First-principles data

With Boltzmann equation in r2SCAN, we obtain for LuYAl2O6 (space group Pmc21) (temperature: 300, grain: 20) a mean κ_lat at T = 300 K obtained by solving the phonon Boltzmann equation with r2SCAN force constants of 9.21 W m⁻¹ K⁻¹, a κ_lat along the lowest-conductivity axis (T = 300 K, BTE, r²SCAN) of 8.74 W m⁻¹ K⁻¹, a ratio of κ_L in the most conductive direction to that in the least conductive at 300 K (Boltzmann transport, r²SCAN) of 1.09, a r2SCAN BTE mode-averaged phonon linewidth normalized by frequency at 300 K of 1.5 %, a relative coherence contribution to the lattice thermal conductivity at 300 K (BTE, r2SCAN) of 6 % and a lattice contribution to the thermal conductivity κ_lat (300 K, 20 nm grains, r2SCAN) of 3.2 W m⁻¹ K⁻¹. With r2SCAN+rVV10, we obtain for Ca3BiF4 (space group P4/mmm) a smallest principal plasma frequency ħω_p of 0.03 eV, an α_sol (flat surface) of 45 %, a −ε′/ε″ (633 nm) of 1.84 and an optical reflectance for 633 nm light of 65 %. Calculations on KAlC2N4 (space group I-42d, No. 122) with r²SCAN yield a V/N of 16 Å³/atom. Calculations on MgK2H4 (space group I4/mmm, No. 139) with rev-vdW-DF2 yield a net magnetization of 0.0 μ_B/atom. Calculations on HgBi2Pb2Te5 (space group R-3m, No. 166) with r2SCAN+rVV10 yield a density ρ of 8.26 g/cc, a formation energy with respect to competing phases of 25 meV per atom, a cohesive energy E_c of 2.76 eV/atom and an electronic density of states at the Fermi level N(E_F) of 0.00 per eV per atom. With r2SCAN+rVV10, we obtain for AgNaSb2O6 (space group R3, No. 146) a density ρ of 5.94 g/cc, a formation energy with respect to competing phases of 16 meV per atom and a cohesive energy E_c of 4.20 eV/atom. With r2SCAN, for the best-conducting or the mean polarisation, we obtain for CdPtSr (space group Pnma, No. 62) (remark: above a zero of ε1 at 2.25 eV that is too damped to count) a first plasmon energy E_p (best-conducting or mean polarisation) of 6.68 eV. With r2SCAN+rVV10, we obtain for Bi2Tl2Ba (space group P63/mmc, No. 194) a V/N of 39 Å³/atom. With PBEsol with the coupling to phonons, we obtain for AuCa (space group Cmcm, No. 63) a linear specific heat coefficient of 4.30 mJ/(mol K²). Calculations on LiI·H2O (space group Pmma, No. 51) with rev-vdW-DF2 yield a V/N of 15 Å³/atom. With r²SCAN, we obtain for L12 Pt3Ti an enthalpy of formation of -0.9 eV/atom. Calculations on Bi4CuNi2La2 (space group P4mm, No. 99) (spin polarization neglected) with r2SCAN+rVV10 yield an enthalpy of formation of -0.5 eV/atom. With HSE06, we obtain for petedunnite (ZnCaSi2O6) a calculated energy gap of 6.2 eV. Calculations on CdAgCsS2 (space group Cmme, No. 67) with r2SCAN+rVV10 yield a density ρ of 5.02 g/cc, a formation energy with respect to competing phases of -11 meV per atom and a cohesive energy E_c of 3.14 eV/atom. Calculations on K6HgSe4 (space group P63mc) with r2SCAN+rVV10 (remark: without LO-TO splitting) yield a highest optical phonon frequency at Γ of 169 cm⁻¹. With G0W0 with spin-orbit coupling, we obtain for Rb2SBr6 (space group Fm-3m, No. 225) a calculated energy gap of 2.6 eV.